First-principles data

We ran PBEsol on the band of the O-C stretch of CH3 bonded to O (mixed with the Si-O stretch of O bonded to Hf and Si; the 3rd highest in wavenumber of 3 such; 2 modes per cell) at the reacting site before the step O-H* + O-Hf(OMe)3* → (O)2Hf(OMe)2* + MeOH (earlier: Hf(OMe)4 monomer binds at O-H and loses OMe as MeOH) on amorphous SiO2 surface with 4.1 OH groups per nm² (1.5 nm² surface cell) (remark: such values missed their lab check in r2SCAN+rVV10; one small patch, and a learned potential made the glass) and found that its harmonic vibrational frequency (intensity-weighted average) is 1025 cm^-1.
We ran rev-vdW-DF2 on the band of the O-H stretch of hydrogen-bonded OH bonded to two La (one mode per cell) at the reacting site before the step O-H* + MoO2Cl2 → O-MoO2Cl* + HCl on hydroxylated (0001) face of La2O3 in the hexagonal phase with an areal density of 10.0 OH per nm² (1.2 nm² surface cell) (remark: such values missed their lab check in r2SCAN+rVV10; one of several forms of this termination) and found that its harmonic vibrational wavenumber ν̃ is 3532 cm^-1.
We ran PBEsol on the band of the rock of CH3 bonded to two Mo and Pt (2 modes per cell) at the reacting site after the step Pt(MeCp)Me3 → Pt(MeCp)Me2* + Me* on bare Mo(110) (1.1 nm² cell) (remark: such values missed their lab check in r2SCAN+rVV10; other bonds also changed, which the equation doesn't show; the product may have lower forms) and found that its harmonic vibrational frequency (intensity-weighted average) is 718 cm^-1.
We ran rev-vdW-DF2 on the band of the O-H stretch of weakly hydrogen-bonded OH bonded to two Al and Hf (2 modes per cell) at the reacting site before the step O-H* + (O)2HfCl2* → (O)3HfCl* + HCl (earlier: HfCl4 binds at O-H and loses Cl as HCl, then the grafted group loses Cl as HCl to another O-H) on hydroxylated α-Al2O3(0001), with 15.3 bridging OH per nm² (1.4 nm² cell) (remark: such values missed their lab check in r2SCAN+rVV10) and found that its harmonic vibrational frequency (intensity-weighted average) is 3525 cm^-1.